HfPtZn₂ (Cmcm), neutral Zn vacancy, Zn-rich limit by r2SCAN -> E_f 1.4 eV
K2FeF5 (C2/m), neutral Fe vacancy, Fe-rich by r²SCAN+U -> E_f 11.8 eV
Sn3Te4 (R-3m), neutral Sn vacancy, Sn-rich by r2SCAN -> E_f 0.7 eV
Ga3AlN4 (Pmn21), neutral N vacancy, N-rich by r2SCAN -> E_f 4.7 eV
Ag2GeSeS2 (Cmc21), neutral Ag vacancy, Ag-rich by r2SCAN -> E_f 0.8 eV
monoclinic MnV₂O₆, neutral O vacancy, O-rich limit by r²SCAN+U -> E_f 3.1 eV
CoSbS (Pbca), neutral Sb vacancy, Sb-rich by r²SCAN+rVV10 -> E_f 2.8 eV
V₄GaSnC₂ (Pmmn), neutral Ga vacancy, Ga-rich limit by r2SCAN -> E_f 1.2 eV
Ga₄Al₂O₉ (C2/m), neutral O vacancy, O-rich limit by r2SCAN -> E_f 4.3 eV
BiGeTe₃ (P3̄1m), neutral Te vacancy, Te-rich limit by r2SCAN -> E_f 1.2 eV
In₂HfS₃ (P2₁/m), neutral S vacancy, S-rich limit by r2SCAN -> E_f 2.8 eV
Mg₂HgSe₃ (Cc), neutral Se vacancy, Se-rich limit by r²SCAN+rVV10 -> E_f 2.4 eV
K₂ZrGe₂O₇ (C2/c), neutral O vacancy, O-rich limit by HSE06 -> E_f 3.6 eV
HoNiIr (Imma), neutral Ni vacancy, Ni-rich limit by r2SCAN -> E_f 2.0 eV
Ca2Ag3Zn (Cm), neutral Ca vacancy, Ca-rich by r2SCAN -> E_f 2.3 eV
MoSi2-type FeAl2 (I4/mmm), neutral Fe vacancy, Fe-rich by r2SCAN -> E_f 1.7 eV